Calculated properties

wurtzite Al0.86Sc0.14N(0001) film sandwiched between two Mo(111) electrodes under short-circuit boundary conditions, abrupt-interface single-domain slab with 8 cation planes, minority cations forming ordered zigzag chains, film lattice imposed in plane on bcc Mo / r²SCAN+rVV10 (remark: not checked against measurements; the electrode is strained by up to 5.8%) / normalized out-of-plane polarization P/P_bulk in the middle of the film 100 %
a shorted capacitor of polar (Pca21) Hf0.5Zr0.5O2 (111) between Ru(0001) electrodes, 6 cation planes thick, ordered alloy, hcp Ru strained to fit the film, abrupt single-domain model, polarization counted from cubic fluorite, with 1/2 F added for each outermost cation at its top interface, polarized toward the top interface / r²SCAN+rVV10 (remark: not checked against measurements) / normalized out-of-plane polarization P/P_bulk in the middle of the film 116 %
a shorted capacitor of wurtzite AlN (0001) between Ti-ended TiN(111) electrodes, 16 cation planes thick, rock-salt TiN strained to fit the film, abrupt single-domain model / r²SCAN+rVV10 (remark: not checked against measurements) / normalized out-of-plane polarization P/P_bulk in the middle of the film 100 %
P4mm BaTiO3(001) slab between two SrO-terminated SrRuO3(001) electrodes held at the same potential, 13 cation layers, TiO2-terminated, cubic perovskite SrRuO3 strained to match the film, abrupt interfaces, single domain / r²SCAN+rVV10 (remark: not checked against measurements) / normalized out-of-plane polarization P/P_bulk in the middle of the film 48 %
a shorted capacitor of wurtzite AlN (0001) between Ta(111) electrodes, 8 cation planes thick, bcc Ta strained to fit the film, abrupt single-domain model / r²SCAN+rVV10 (remark: not checked against measurements; an electrode reconstructed) / normalized out-of-plane polarization P/P_bulk in the middle of the film 100 %
shorted metal-ferroelectric-metal structure of Pca2_1 Hf0.5Zr0.5O2(001) with W(110) as top and bottom electrodes, 8 cation planes thick, ordered alloy, bcc W strained to fit the film, abrupt single-domain model, polarization counted from cubic fluorite, with 1/2 O removed for each outermost cation at its top interface, polarized away from the top interface / r²SCAN+rVV10 (remark: not checked against measurements) / normalized out-of-plane polarization P/P_bulk in the middle of the film 107 %
a shorted capacitor of wurtzite Al0.67Sc0.33N (0001) between Ti-ended TiN(111) electrodes, 8 cation planes thick, ordered alloy with zigzag chains of the rarer cation, rock-salt TiN strained to fit the film, abrupt single-domain model, with 1 N added for each outermost cation at its top interface, polarized toward the top interface / r²SCAN+rVV10 (remark: not checked against measurements; the electrode is strained by up to 5.6%) / normalized out-of-plane polarization P/P_bulk in the middle of the film 107 %
shorted metal-ferroelectric-metal structure of Pca2_1 Hf0.5Zr0.5O2(001) with Mo(110) as top and bottom electrodes, 8 cation planes thick, ordered alloy, bcc Mo strained to fit the film, abrupt single-domain model, polarization counted from cubic fluorite, with Nb in place of all the outermost cations and 1/2 O added for each outermost cation at its top interface, polarized toward the top interface / r²SCAN+rVV10 (remark: not checked against measurements) / normalized out-of-plane polarization P/P_bulk in the middle of the film 102 %
short-circuited RuO2(101)/AlN(0001)/RuO2(101) capacitor with a wurtzite film and O-terminated electrodes, 8-cation-layer single-domain film, rutile-type RuO2 coherently strained to it / r²SCAN+rVV10 (remark: not checked against measurements; an electrode reconstructed; an interface reacted) / normalized out-of-plane polarization P/P_bulk in the middle of the film 97 %
a shorted capacitor of tetragonal (P4mm) PbTiO3 (001) between Rh(001) electrodes, 17 cation planes thick, ending in PbO, fcc Rh strained to fit the film, abrupt single-domain model / r²SCAN+rVV10 (remark: not checked against measurements) / normalized out-of-plane polarization P/P_bulk in the middle of the film 99 %
orthorhombic (Pca2_1) HfO2(111) ferroelectric capacitor with N-terminated MoN(0001) electrodes at zero bias, single-domain slab with 6 cation planes, MoN in the NiAs structure strained to fit it, atomically abrupt interfaces, polarization measured from the cubic fluorite structure / r²SCAN+rVV10 (remark: not checked against measurements; the electrode is strained by up to 5.9%; an electrode reconstructed) / normalized out-of-plane polarization P/P_bulk in the middle of the film 87 %